Formula, Case, Theory, Remark, Result
"OH-terminated α-cristobalite SiO2(101), 4.9 single SiOH/nm²", "reaction O-MoCl4* + BH3 → O-MoHCl3* + BH2Cl (ligand swap with a co-reactant; following O-H* + MoCl5 → O-MoCl4* + HCl; the grafted Mo is bonded to one O of the surface), slab model with a 1.63 nm² lateral cell", transition-state theory on HSE06-D3(BJ)//r²SCAN+rVV10 with a ωB97M-V cluster correction, not checked against measurements; the products lie above the transition state, "log10[k(100 °C)/s⁻¹], starting from the adsorbed state 8.1; log10[k(200 °C)/s⁻¹], starting from the adsorbed state 9.3; log10[k(300 °C)/s⁻¹], starting from the adsorbed state 10.1; log10[k(400 °C)/s⁻¹], starting from the adsorbed state 10.7"
otherwise H-covered Si(110), "reaction SiCl4(g) → SiCl3* + Cl* (dissociative adsorption) at two bonded surface atoms (bare Si and bare Si), 1.25 nm² cell", transition-state theory on HSE06-D3(BJ)//r²SCAN+rVV10 with a ωB97M-V cluster correction, r2SCAN+rVV10 missed its lab check on barriers, "log10[k(800 °C)/s⁻¹], starting from the adsorbed state 9.8; log10[k(1000 °C)/s⁻¹], starting from the adsorbed state 10.1"